Computed values

* bare Mo(110) surface, Al atom (bonded to 3 Cl, and to 2 Mo of the surface) of intact adsorbed AlCl3, coverage 0.89 per nm²: r²SCAN+rVV10 (remark: at best metastable, as a reacted form is lower) shortest bond length Al-Cl 2.11 Å, longest bond length Al-Cl 2.41 Å, shortest bond length Al-Mo (to the surface) 2.60 Å, longest bond length Al-Mo (to the surface) 2.98 Å, height above the adsorbate-free surface's top heavy atom 2.4 Å